Computed values

We ran DFT-LDA on a perovskite CaTiO₃ supercell of 8 formula units with 1 Ca replaced by La and another 1 by Li (minimum-energy configuration among those sampled, fully optimized, Pm symmetry, a ≤ b ≤ c in pseudocubic notation, monodomain, clamped-cell response at 0 K) (remark: the same calculation in r2SCAN+rVV10 missed its lab check; the perovskite cell's tilts and polarity may come from its cation order; the cell is polar, so this may be a frozen ferroelectric's response; r2SCAN+rVV10 overestimates undoped CaTiO3's permittivity) and found that its b-axis large-signal dielectric constant κ for a ±1 MV/cm field swing is 130, its electric-field-induced polarisation at 1 MV/cm along the stiffer of +b and −b is 9.54 μC/cm², its stored energy density U under an electric field of 1 MV/cm in the less polarizable sense along b is 4.28 J/cm³, its b-axis polarisation at 1 MV/cm relative to zero field (softer sense) is 13.22 μC/cm² and its energy storage density at 1 MV/cm along b, in the softer direction is 6.30 J/cm³.
We ran HSE06 ΔSCF on r2SCAN+rVV10 geometries on an F atom (bonded to Mo; F-Mo 1.84 Å; one of 2 alike) of intact adsorbed MoF6 on pristine (101) facet of anatase TiO₂ (adsorbed at an areal density of 0.86/nm²) (remark: not checked against measurements; at best metastable, as a reacted form is lower) and found that its F 1s binding energy shift relative to F bonded to Mo in gas-phase MoF₆ is -2.77 eV.
We ran rev-vdW-DF2 on the reaction SiH3N(CH3)2* → SiH2N(CH3)2* + H* on Si-terminated CoSi2(111) precovered with 2.7 Me-amd per nm² (1.49 nm² cell, Me-amd: N,N'-dimethylacetamidinate) (remark: this method missed its lab check on clean surfaces' barriers; the layer has a lower arrangement that the search missed; the clean surface was searched harder than the layer; it binds differently on the clean surface; the clean surface's cell may differ in width; the clean surface's value is doubtful) and found that its transition-state energy relative to that on the clean surface, both referenced to the gas phase is 0.84 eV.
When an O atom (bonded to 4 Zn at 1.90 to 1.98 Å) in non-crystalline Ga-Zn oxide of metal composition Ga:Zn = 1:1 (sample 4, generated by quenching, no defect introduced) is calculated with LAK on r2SCAN geometries (remark: such values missed their lab check; a learned potential made the glass), the NQCC C_Q for ¹⁷O is -1.25 MHz.
When Mg on Sc's site next to a vacancy of O in cubic Sc2O3 (Ia-3) (in its lowest form at each charge) is calculated with DD-r2SCAN (remark: not checked against measurements), the P_min (q = -1, EF at VBM), lowest principal value of the elastic dipole tensor Pij (P > 0 for expansion) is -1.9 eV, the intermediate principal component of the defect elastic dipole in charge state -1, Fermi energy at the valence-band maximum, positive for a defect that expands the host is -0.7 eV and the P_max(q = -1, EF = E_VBM), largest eigenvalue of the elastic dipole tensor (positive = expansion) is -0.1 eV.
We ran r2SCAN+rVV10 on the reaction Si-O + H2S → Si-SH + H-O of one molecule with one Si-O bond in organosilicate glass (SiCOH) with 25% of its bridges as Si-CH₂-Si (Si₃₂C₁₆O₄₈H₃₂ model) (reacted configuration for one typical 1.63 Å bond, starting first shell of attacked Si: 4 O, of departing O: 2 Si, starting angle at O 144°) (remark: the glass is a bond-switching model) and found that its Si···O separation of the attacked centre and the leaving atom is 2.94 Å, its distance of the molecule's sulfur atom from the attacked silicon atom is 2.17 Å, its d(S_molecule–H_transferred) is 2.39 Å and its internuclear distance r from the migrating H to the leaving-group O is 0.96 Å.
When the gas-phase dissociative ionization e⁻ + MgCp(OtBu) → MgCp⁺ + OtBu + 2 e⁻ is calculated with PBE0-D3(BJ)//ωB97X-D3(BJ) (remark: not checked against measurements), the thermodynamic threshold (T = 0 K) is 10.52 eV.
We ran TASK on V_O near the orthorhombic HfO₂(100)/amorphous SiO₂ interface (interface 1, depth 5.7 Å into a-SiO₂, 2 silicon neighbors) (remark: one site in one model; a metastable level in HSE06; includes a wider rearrangement of the stack; not converged with the cell's size; the same calculation in HSE06 missed its lab check) and found that its defect charge transition energy (0/-1) above the valence band edge of orthorhombic HfO₂ is 4.52 eV and its defect charge transition energy (-1/-2) above the valence band edge of orthorhombic HfO₂ is 4.76 eV.
When the reaction Ga-O + H2 → Ga-H + H-O of one molecule with one Ga-O bond in a-Ga₂O₃ (reaction at the bond whose TS lies lowest of those examined) is calculated with rev-vdW-DF2 on r2SCAN+rVV10 geometries (remark: barely checked against measurements; a learned potential made the glass; probably about 0.2 eV too low, to judge by coupled cluster on molecules; the search is unsure in glasses with a metal; reducing the cations instead may be far more favourable), the ΔE‡ relative to the molecule's lowest minimum beside the bond is 0.43 eV.
When subsurface interstitial N under the Pt(111) surface (the most weakly bound atom of an adsorbed layer of 10.6 N atoms/nm² (5 per cell), with the others left on the surface, most stable site 2.15 to 4.3 Å deep) is calculated with rev-vdW-DF2, the vertical position of N above the clean surface's outermost atoms is -3.76 Å, the N–Pt NN distance is 1.94 Å, the distance from N to its nearest N neighbor in the adlayer is 5.49 Å and the partial charge on N from Bader analysis is -0.62 e.
When an O atom (bonded to 2 In and 1 Ga; 3.95 Å from the defect) at an O vacancy with one H 2.2 Å away (charge -1; as H on metal; the missing O was bonded to 4 In; the metals nearest to the vacant site are In at 1.8 Å, In at 2.0 Å, In at 2.4 Å, In at 2.6 Å and In at 3.7 Å) in non-crystalline In–Ga–Zn oxide with [In]:[Ga]:[Zn] = 3:1:1 is calculated with LAK on r2SCAN geometries (remark: such values missed their lab check; a learned potential made the glass; it may ionize in a larger cell; metals trap two of the electrons, and in HSE06 such forms are almost never as stable as charge +1), the NQCC C_Q for ¹⁷O is 4.63 MHz.
We ran DFT (r2SCAN) on P at a vacancy trap on the Al sublattice of cobalt aluminide (Pm-3m) (P with 8 Co and 6 Al neighbors) (remark: run without spin, though r2SCAN would give the crystal moments) and found that its ħω_min of the three P normal modes (frozen host) is 33 meV, its P LVM energy (middle of 3 modes, fixed host) is 33 meV and its energy of the highest of the three local vibrational modes of P in a frozen host lattice is 33 meV.
We ran DFT (r2SCAN) on Si at the Ga position complexed with a Ga vacancy defect in gallium nitride (charge -2, C1 symmetry, local vibrational mode: the 4th highest of 6 found about its light atoms, in a phonon gap) (remark: the defect has a further local mode, which wasn't calculated) and found that its angle between the c axis and the displacement of the defect Si atom is 78 degrees.
When the reaction HfCpNCl* → HfCpCl* + N* on Hf/N-terminated HfN(100) is calculated with r2SCAN+rVV10//rev-vdW-DF2 (remark: this method puts whole depositions too far uphill), the ΔrE for separately adsorbed species is 2.04 eV.
When a Zn atom (bonded to 4 O; 3.23 Å from the defect) at an O vacancy (charge 0; the missing O was bonded to 1 In, 1 Ga and 1 Zn; nearest metals Zn at 2.1 Å, In at 2.3 Å, Ga at 2.5 Å, Ga at 2.6 Å and Zn at 3.2 Å) in amorphous In-Ga-Zn oxide (In:Ga:Zn = 3:2:1) is calculated with DFT (r2SCAN) (remark: such values missed their lab check; a learned potential made the glass), the C_Q(⁶⁷Zn) is 16.6 MHz and the asymmetry parameter η of the electric field gradient tensor is 0.84.
We ran PBEsol (partly with r2SCAN force constants) + T-matrix and Boltzmann transport on interstitial N in α-Al2O3 (R-3c) (charge +3, no free-carrier scattering, averaged over directions) (remark: the same calculation in r2SCAN missed its lab check on dopants that give free carriers; the defect's scattering is probably a little low) and found that its concentration of defects at which the phonon thermal conductivity at 300 K falls by 10% is 2.4e+19 cm⁻³ and its concentration of defects at which the phonon thermal conductivity at 300 K falls by 50% is 4.1e+20 cm⁻³.
We ran HSE06-D3(BJ)//r2SCAN+rVV10 with a ωB97M-V cluster correction on the reaction O-Cu(dmap)* + H2O → O-Cu(OH)* + Hdmap (co-reactant's ligand exchange; following O-H* + Cu(dmap)2 → O-Cu(dmap)* + Hdmap; the grafted Cu is bonded to one O and one OH of the surface; dmap = 1-dimethylamino-2-propoxo) on SiO₂(101) surface (α-cristobalite) bearing 4.9 OH/nm² as single silanols (A = 1.63 nm² per surface cell) (remark: not checked against measurements; the reference surface relaxed to a lower form) and found that its reactant adsorption energy (negative if bound) is -0.72 eV, its ΔE_rxn from the separated reactants to the separated products is 1.41 eV, its energy of reaction from isolated reactants to adsorbed products, before any product desorbs is -0.09 eV and its desorption energy of the gaseous product is 1.49 eV.
We ran rev-vdW-DF2 on the reaction CC(O)CHC(CF)O* → CC(O)CHC(C)O* + F* on Al/Cu-terminated η2-CuAl(001) (axes b < c < a) (remark: the surface itself rearranges) and found that its C-F bond length in the transition state (breaking bond) is 1.93 Å, its absolute value of the transition-state imaginary frequency, frozen slab is 260 cm⁻¹, its net adsorbate charge at the transition state from Bader analysis is -4.35 e and its zero-point energy correction to the forward activation energy is -0.06 eV.
We ran r2SCAN+rVV10 on a ferroelectric o-phase (Pca21) Hf₀.₅Zr₀.₅O₂ (001) layer between two grounded Ti-terminated TiN (111) contacts (8 cation planes thick, ordered alloy, rock-salt TiN strained to fit the film, abrupt single-domain model, polarization counted from cubic fluorite, with Y in place of all the outermost cations and 1/2 O removed for each outermost cation at its top interface, polarized toward the top interface, at the interface that the polarization points toward) (remark: not checked against measurements; the film reconstructed here) and found that its N_contacts/A for O(film)–Ti(electrode) is 11.4 per nm², its smallest interatomic separation between film-side O and electrode-side Ti is 2.09 Å, its mean interfacial bond length between film O and electrode Ti is 2.17 Å, its N_contacts/A for Y(film)–Ti(electrode) is 27.8 per nm², its smallest interatomic separation between film-side Y and electrode-side Ti is 3.05 Å and its mean interfacial bond length between film Y and electrode Ti is 3.48 Å.
We ran optB88-vdW//rev-vdW-DF2 on Ru(CO)₄* → Ru(CO)₃* + CO* on Ru(0001) precovered with 7.9 O atoms/nm² (in-plane cell area 1.02 nm²) (remark: the same calculation in rev-vdW-DF2 missed its lab check on clean surfaces' barriers; a ligand is bound by another atom than usual) and found that its forward barrier Ea,fwd, referenced to the adsorbed reactant is 0.15 eV.
We ran HSE06 (partly with r2SCAN force constants) + T-matrix and Boltzmann transport on Mn at the Hf position in m-hafnium oxide (1 × 10^20 defects per cm^3, each with charge -2 and 5 unpaired electrons, no phonon scattering by free carriers) (remark: the same calculation in r2SCAN missed its lab check on dopants that give free carriers; the defect's scattering is probably a little low; leaves out scattering by the defect's spin or reorientation; the host's anharmonic force constants fit less well than usual) and found that its mean phonon-defect scattering rate τ⁻¹ at a frequency of 1.5 THz is 3.1 ns⁻¹, its mean phonon-defect scattering rate τ⁻¹ at a frequency of 2 THz is 9.6 ns⁻¹, its mean phonon-defect scattering rate τ⁻¹ at a frequency of 3 THz is 35 ns⁻¹, its mean phonon-defect scattering rate τ⁻¹ at a frequency of 4 THz is 56 ns⁻¹, its mean phonon-defect scattering rate τ⁻¹ at a frequency of 6 THz is 48 ns⁻¹ and its mean phonon-defect scattering rate τ⁻¹ at a frequency of 8 THz is 90 ns⁻¹.
We ran rev-vdW-DF2 on the band of the Mo-Cl stretch of Cl bonded to Mo (mixed with the skeletal bend at Mo bonded to Cl and three O; one mode per cell) at the reacting site after the step O-H* + MoO2Cl2 → O-MoO2Cl* + HCl on Si₀.₅Ge₀.₅(100), with OH on each dimer's Si and H on its Ge, on alternate sides of the row (in-plane cell area of 1.2 nm²) (remark: one random arrangement of the alloy; the product may have lower forms) and found that its mean internuclear distance r of the bonds taking part in the stretch is 2.260 Å.
We ran r2SCAN + T-matrix on interstitial N in cubic BAs (F-43m) (charge -1) (remark: not checked against measurements; rough, as an atom is too loosely held to be harmonic) and found that its lowest frequency of resonant phonon scattering, identified from phase shifts, sharp or broad is 1.8 THz.
We ran DFT (r2SCAN) on gallium antimonide (F-43m) (under uniaxial tension along [221], all other stress components relaxed) (remark: this method missed its lab check) and found that its theoretical tensile strength, taken at the first true-stress peak is 9.79 GPa and its ideal strength to Young's modulus ratio is 0.102.